1. tetragonal BeCd4S5 (beryllium cadmium sulfide) [I-4], at 2 GPa: HSE06 hybrid DFT computed smallest direct gap 2.681 eV
2. tetragonal MgCu2SnTe4 (magnesium copper tin telluride) [I-42m]: TPSSh computed smallest direct gap 0.744 eV
3. tetragonal Co-Pt-Ni compound CoPt2Ni2 [I4mm]: r2SCAN meta-GGA formation enthalpy -0.08 eV/atom
4. cubic Co-Fe-Al compound Co2FeAl [Fm-3m], +1.5% uniaxial strain along [111], other dimensions held: HSE06 hybrid DFT total magnetic moment per atom 1.31 μ_B/atom [lab value: unstrained Co2FeAl (L2_1, Fm-3m): saturation moment per atom 1.32 μB (4 K)]
5. tetragonal CsCdAs (cesium cadmium arsenide) [P4/nmm]: DFT (PBEsol) mass per unit volume 5.794 g cm⁻³, avg. NN distance rNN 3.051 Å, cell length a 4.608 Å, unit-cell parameter c 8.646 Å, average of the 9 shortest interatomic distances from the Cs site 3.714 Å
6. monoclinic K3NaN4Cl2 [Cm]: DFT-LDA formation enthalpy -1.04 eV/atom
7. WGe2 [I4/mmm], +0.5% uniaxial strain along [110]: v2-sregTM computed energy gap 0.00 eV
8. tetragonal Mo-Ir-Rh compound Mo2IrRh [P4/mmm], +2.4% biaxial strain in the (001) plane, other dimensions held: r2SCAN meta-GGA average DOS within approximately ±0.2 eV of the Fermi level 0.509 states/eV per atom, mean magnitude of the group velocity on the Fermi surface 6.944 10⁵ m/s, strain energy 34.97 meV per atom, half-trace of the in-plane stress tensor (compression negative) 15.22 GPa